{"formula": "InGaAlSb3 (indium gallium aluminum antimonide)", "sg": "Imm2", "xc": "r²SCAN+SOC", "remark": "The undoped crystal's own electrons and holes change the coefficient by 10 μV/K or more up to 10¹⁸ per cm³ at 600 K and up to 10¹⁹ at 900 K, and the second set's often at heavier doping and lower temperature too. Those values, of which some even have their sign reversed, hang on the gap, and on giving electrons and holes the same relaxation time. r2SCAN usually makes a gap too narrow. HSE06 gives these bands a gap of 0.72 eV", "undoped Seebeck coefficient (300 K) [μV/K]": -521, "undoped Seebeck coefficient (600 K) [μV/K]": -278, "undoped Seebeck coefficient (900 K) [μV/K]": -206}